Calculated properties

1T-CrSe2
functional: r2SCAN+rVV10
lattice constant a: 3.521 Å
lattice constant c: 5.655 Å
density: 5.743 g/cm³
mean distance to the nearest neighbour: 2.486 Å
mean distance from Cr to its 6 nearest neighbours: 2.486 Å
observed: a = 3.399, c = 5.915 Å (octahedral coordination)

Na6S2Se (I4/mmm, no. 139)
functional: GGA-PBEsol
lowest optical phonon at the zone centre (negative if imaginary): 80.27 cm⁻¹

InAlB2Sb3P (Pmm2)
functional: GGA-PBEsol
calculated band gap: 0.0 eV

Na3MoO3F3 (R3), -3% biaxial strain in the (0001) plane
functional: r2SCAN0
calculated smallest direct gap: 6.848 eV

Co2Sn3 (P-3m1, no. 164)
functional: GGA-PBEsol
elastic constant C33: 203.9 GPa
elastic constant C44: 61.71 GPa
Poisson's ratio (Hill average): 0.342
longitudinal speed of sound in a polycrystal: 4.436 km/s
transverse speed of sound in a polycrystal: 2.175 km/s
elastic Debye temperature: 281.1 K

Cu3TaS3Te (R3m, no. 160)
functional: GW (G0W0@HSE06)
calculated band gap: 2.8 eV

Mn2GaSi (Cmmm, no. 65)
functional: HSE
calculated band gap: 0.0 eV

Rb2MgZnF6 (Fm-3m, no. 225)
functional: DFT-LDA
mean electron mass: 0.47 m_e

HgSnBiAs (I212121, no. 24)
functional: r²SCAN
energy of formation: 0.1 eV/atom

Ca2RhN2 (I4/mmm, no. 139)
functional: GGA-PBEsol
energy of formation: -0.7 eV/atom

AlB2N3 (Imm2, no. 44), at 10 GPa
functional: DFT-LDA
volume: 7 Å³/atom

Mg2Sc6C (Fm-3m), on the lattice of Mg2Sc6O
functional: GGA-PBEsol
remark: doubtful: the average over energy may be far from the value at the Fermi level itself, and can even change the other way
density of states within about 0.2 eV of the Fermi level: 1.322 states/eV per atom